Formula & Case & Theory & Remark & Result \\
\hline
hydroxylated monoclinic HfO2(-111), with 2.3 terminal OH and 2.3 bridging OH per nm² & tetrakis(ethylmethylamido)hafnium adsorbed, 1.31 nm² cell & transition-state theory on r2SCAN+rVV10 & not checked against measurements & Arrhenius desorption activation energy of the intact molecule at 250 °C 2.29 eV; base-10 logarithm of the Arrhenius A factor for non-dissociative desorption in s⁻¹ at 250 °C 25.2; lg(k_des/s⁻¹), molecular desorption, T = 150 °C -2.1; lg(k_des/s⁻¹), molecular desorption, T = 250 °C 3.1; lg(k_des/s⁻¹), molecular desorption, T = 350 °C 6.6; lg(k_des/s⁻¹), molecular desorption, T = 450 °C 9.2 \\
bare (110) face of tungsten & bis(ethylcyclopentadienyl)ruthenium adsorbed on a full inhibitor layer of aniline (bound by aniline → C6H6N* + ½ H2; 2.7 per nm²), slab cell with a surface area of 1.48 nm² & transition-state theory on optB88-vdW//r2SCAN+rVV10 & not checked against measurements; with estimated vibrations & Arrhenius desorption activation energy of the intact molecule at 250 °C 1.07 eV; lg(k_des/s⁻¹), molecular desorption, T = 150 °C 5.5; lg(k_des/s⁻¹), molecular desorption, T = 250 °C 8.0; lg(k_des/s⁻¹), molecular desorption, T = 350 °C 9.6 \\
non-crystalline Al2O3 with 7.2 surface OH groups per square nanometer & GaCl3 adsorbed on a full inhibitor layer of aniline (bound by aniline + OH* → C6H6N* + H2O; 4.5 per nm²), less one molecule per cell,, slab cell with a surface area of 1.11 nm² & transition-state theory on HSE06-D3(BJ)//r2SCAN+rVV10 & not checked against measurements; it binds more strongly between the inhibitors; one patch of a glass that a learned potential made; rates may be too high at low temperature; the slab has a lower form; with estimated vibrations & Arrhenius desorption activation energy of the intact molecule at 250 °C 1.26 eV; lg(k_des/s⁻¹), molecular desorption, T = 150 °C 3.5; lg(k_des/s⁻¹), molecular desorption, T = 250 °C 6.4; lg(k_des/s⁻¹), molecular desorption, T = 350 °C 8.3 \\
GaN(0001) with 3/4 ML OH and 1/4 ML H2O on the top-layer Ga atoms & MoCl5 adsorbed, slab cell with a surface area of 1.05 nm² & transition-state theory on rev-vdW-DF2//r2SCAN+rVV10 & not checked against measurements; a lower, reacted state exists; includes a surface proton's move; the polar slab has an unscreened field; the slab has a lower form & Arrhenius desorption activation energy of the intact molecule at 250 °C 1.66 eV; lg(k_des/s⁻¹), molecular desorption, T = 150 °C 0.0; lg(k_des/s⁻¹), molecular desorption, T = 250 °C 3.8; lg(k_des/s⁻¹), molecular desorption, T = 350 °C 6.4; lg(k_des/s⁻¹), molecular desorption, T = 450 °C 8.2 \\
bare (110) face of molybdenum & MoCl5 adsorbed on a full inhibitor layer of hexanethiol (bound by HexSH → C6H13S* + ½ H2; 5.9 per nm²), less one molecule per cell,, slab cell with a surface area of 1.54 nm² & transition-state theory on optB88-vdW//r2SCAN+rVV10 & not checked against measurements; it binds more strongly between the inhibitors; the adsorbed precursor is ionized, so this holds only at about one per cell; the reference layer relaxed to a lower form; with estimated vibrations & Arrhenius desorption activation energy of the intact molecule at 400 °C 1.52 eV; lg(k_des/s⁻¹), molecular desorption, T = 250 °C 2.1; lg(k_des/s⁻¹), molecular desorption, T = 400 °C 5.5; lg(k_des/s⁻¹), molecular desorption, T = 550 °C 7.5 \\
pristine C54-TiSi2(001) & H2 adsorbed on a full inhibitor layer of acetic acid (bound by AcOH → C2H3O2* + H*; 3.2 per nm²), slab cell with a surface area of 1.57 nm² & transition-state theory on r2SCAN+rVV10 & this method missed its lab check on layers' densities and losses; the slab has a lower form & Arrhenius desorption activation energy of the intact molecule at 250 °C 0.00 eV; base-10 logarithm of the Arrhenius A factor for non-dissociative desorption in s⁻¹ at 250 °C 12.9; lg(k_des/s⁻¹), molecular desorption, T = 150 °C 12.9; lg(k_des/s⁻¹), molecular desorption, T = 250 °C 12.9; lg(k_des/s⁻¹), molecular desorption, T = 350 °C 12.9; lg(k_des/s⁻¹), molecular desorption, T = 450 °C 12.9 \\
bare (0001) face of ruthenium & bis(ethylcyclopentadienyl)ruthenium adsorbed on a full inhibitor layer of acetone (bound by acetone → C3H5O* + ½ H2; 4.4 per nm²), slab cell with a surface area of 1.57 nm² & transition-state theory on r2SCAN+rVV10 & not checked against measurements; with estimated vibrations & Arrhenius desorption activation energy of the intact molecule at 250 °C 0.70 eV; base-10 logarithm of the Arrhenius A factor for non-dissociative desorption in s⁻¹ at 250 °C 18.2; lg(k_des/s⁻¹), molecular desorption, T = 150 °C 9.9; lg(k_des/s⁻¹), molecular desorption, T = 250 °C 11.5; lg(k_des/s⁻¹), molecular desorption, T = 350 °C 12.6 \\
bare (110) face of copper & MoO2Cl2 adsorbed on a full inhibitor layer of aniline (bound by aniline → C6H6N* + ½ H2; 3.7 per nm²), less one molecule per cell,, slab cell with a surface area of 1.08 nm² & transition-state theory on r2SCAN+rVV10 & not checked against measurements; with estimated vibrations & Arrhenius desorption activation energy of the intact molecule at 400 °C 2.75 eV; base-10 logarithm of the Arrhenius A factor for non-dissociative desorption in s⁻¹ at 400 °C 17.2; lg(k_des/s⁻¹), molecular desorption, T = 250 °C -9.3; lg(k_des/s⁻¹), molecular desorption, T = 400 °C -3.4; lg(k_des/s⁻¹), molecular desorption, T = 550 °C 0.3 \\
4H-SiC(0001), with one H on each top Si atom & (1-ethyl-1,4-cyclohexadiene)(ethylbenzene)ruthenium adsorbed, 0.98 nm² cell & transition-state theory on optB88-vdW//r2SCAN+rVV10 & not checked against measurements; crowded by its periodic images; on the hexagonally stacked one of this polytype's two terraces & Arrhenius desorption activation energy of the intact molecule at 250 °C 0.91 eV; lg(k_des/s⁻¹), molecular desorption, T = 150 °C 6.9; lg(k_des/s⁻¹), molecular desorption, T = 250 °C 9.0; lg(k_des/s⁻¹), molecular desorption, T = 350 °C 10.4; lg(k_des/s⁻¹), molecular desorption, T = 450 °C 11.4 \\
hydroxylated rutile SnO2(110), with 4.7 terminal OH and 4.7 bridging OH per nm² & tricarbonyl(trimethylenemethane)ruthenium adsorbed on a full inhibitor layer of (dimethylamino)trimethylsilane (bound by SiMe3(NMe2) + H* → SiC3H9* + C2H7N; 2.3 per nm²), less one molecule per cell,, 1.29 nm² cell & transition-state theory on r2SCAN+rVV10 & not checked against measurements; sensitive to the slab's thickness; with estimated vibrations & Arrhenius desorption activation energy of the intact molecule at 250 °C 0.60 eV; base-10 logarithm of the Arrhenius A factor for non-dissociative desorption in s⁻¹ at 250 °C 17.6; lg(k_des/s⁻¹), molecular desorption, T = 150 °C 10.4; lg(k_des/s⁻¹), molecular desorption, T = 250 °C 11.8; lg(k_des/s⁻¹), molecular desorption, T = 350 °C 12.7 \\
TiN(111), with a full layer of O in the places of the next N, and H on one O in three & (benzene)(1,3-cyclohexadiene)ruthenium adsorbed, 0.93 nm² cell & transition-state theory on optB88-vdW//r2SCAN+rVV10 & not checked against measurements & Arrhenius desorption activation energy of the intact molecule at 250 °C 0.92 eV; lg(k_des/s⁻¹), molecular desorption, T = 150 °C 6.5; lg(k_des/s⁻¹), molecular desorption, T = 250 °C 8.6; lg(k_des/s⁻¹), molecular desorption, T = 350 °C 10.0; lg(k_des/s⁻¹), molecular desorption, T = 450 °C 11.0 \\
Si(100)-(2×1), with one NH2 and one H on each dimer, and every NH2 on the same side of the row & MoO2Cl2 adsorbed, 1.18 nm² cell & transition-state theory on r2SCAN+rVV10 & not checked against measurements & Arrhenius desorption activation energy of the intact molecule at 250 °C 1.09 eV; base-10 logarithm of the Arrhenius A factor for non-dissociative desorption in s⁻¹ at 250 °C 18.9; lg(k_des/s⁻¹), molecular desorption, T = 150 °C 5.8; lg(k_des/s⁻¹), molecular desorption, T = 250 °C 8.3; lg(k_des/s⁻¹), molecular desorption, T = 350 °C 10.0; lg(k_des/s⁻¹), molecular desorption, T = 450 °C 11.2 \\